Formula; Space group; Functional; Theoretical lowest direct bandgap [eV]
ordered Hf0.25Zr0.75O2; Pmm2; PBEsol; 4.090
AlN2Y; P4/mmm; r2SCAN; 0.929